| crystal | space group | system | method | remark | result |
|---|---|---|---|---|---|
| one excess Mg atom in hydrogenated a-Si with 10% H | - | for q = 0, averaged over cells with only the lowest-energy site of each counted | PBEsol on r2SCAN geometries | not checked against measurements; a learned potential made the glass | insertion energy relative to bulk Mg -0.51 eV; E_sol (ref. free Mg atom) -2.23 eV |
| extra In atom in fluorosilicate glass (SiOF) with 7% F | - | in charge state +1, E_F = (E_VBM + E_CBM)/2, averaged over the most favourable site per cell | HSE06 on r2SCAN geometries | not checked against measurements; the glass is a bond-switching model | E_sol (ref. free In atom) -2.16 eV |
| non-crystalline Si2N2O | - | one Kr atom, at the minimum-energy site of one simulation cell, centre 2.52 Å from the closest atom of the guest-free glass, closest contact Kr···O = 2.74 Å | PBE0-D3(BJ) on r2SCAN+rVV10 geometries | not checked against measurements; a learned potential made the glass | E(host + dissolved gas) − E(host) − E(free gas) 0.91 eV |
| Hf atom inserted into amorphous Ta36Si14N50 | - | seeded in the largest open-volume sites and relaxed, site-averaged | RPBE on r2SCAN geometries | not checked against measurements; a learned potential made the glass; the glass settled further at some sites | insertion energy relative to bulk Hf -1.66 eV |
| hydrogenated a-SiCN containing 21 atom % H (Si46N32C26H28 supercell) | - | one HCl molecule, at the minimum-energy site of one simulation cell, centre 2.45 Å from the closest atom of the guest-free glass, closest contact H···N = 1.73 Å | rev-vdW-DF2 on r2SCAN+rVV10 geometries | not checked against measurements; the glass is a bond-switching model; bonds of the glass change; for the intact gas, which may also react with the glass; counted from a lower form of the glass | E(host + dissolved gas) − E(host) − E(free gas) -0.57 eV |
| TiB2 (titanium diboride) | P6/mmm, #191 | interstitial Mo (Mo_i) | PBEsol on r2SCAN geometries | not checked against measurements; may not be converged with the cell's size; it pushes an atom of Ti off its site | E_sol(Mo) vs. bulk Mo 12.46 eV |
| Ta2N (ditantalum nitride) | P-31m, #162 | Sn substituting for Ta (SnTa) | DFT-r2SCAN | not checked against measurements | Sn impurity formation energy, referenced to bulk Sn and bulk Ta 3.68 eV |
| ZrSi2 (zirconium disilicide) | Cmcm, #63 | V_Zr–H complex, H with 1 Si and 1 Zr neighbors, including Zr vacancy formation, chemical potentials from gaseous H2 for H and the pure element for Zr | r2SCAN+rVV10 on rescaled r2SCAN geometries | not checked against measurements; it has a very soft mode at the vacancy, so its vibrations are rough | ΔE_sol (with r2SCAN ZPE correction) 4.24 eV |
| extra Ca atom in fluorosilicate glass (SiOF) with 7% F | - | in charge state +1, E_F = (E_VBM + E_CBM)/2, averaged over the most favourable site per cell | PBEsol on r2SCAN geometries | not checked against measurements; the glass is a bond-switching model; charge or spin leaves the guest in some cells | insertion energy relative to bulk Ca -0.57 eV; E_sol (ref. free Ca atom) -2.68 eV |
| ZrB2 (zirconium diboride) | P6/mmm, #191 | Ru substituting for B (RuB), Δμ_i ≤ 0 and vacancy E_f ≥ 0 as the only bounds on the rich limits, no limits from other compounds | optB86b-vdW on r2SCAN geometries | not checked against measurements; may not be converged with the cell's size | solution energy of Ru under Zr-rich conditions, relative to bulk Ru 4.18 eV; solution energy of Ru under B-rich conditions, relative to bulk Ru 5.76 eV |
| RuTi | Pm-3m, #221 | Mo substituting for Ti (MoTi), Δμ_i ≤ 0 and vacancy E_f ≥ 0 as the only bounds on the rich limits, no limits from other compounds | DFT-r2SCAN | not checked against measurements | solution energy of Mo under Ru-rich conditions, relative to bulk Mo 0.48 eV; solution energy of Mo under Ti-rich conditions, relative to bulk Mo 2.17 eV |
| amorphous SiOCN (hydrogen content 11 at.%, cell composition Si40O40N18C10H14) | - | one N2 molecule, at the minimum-energy site of one simulation cell, centre 2.8 Å from the closest atom of the guest-free glass, closest contact N···H = 2.56 Å | r2SCAN on r2SCAN+rVV10 geometries | not checked against measurements; the glass is a bond-switching model; for the intact gas, which may also react with the glass | E(host + dissolved gas) − E(host) − E(free gas) -0.09 eV |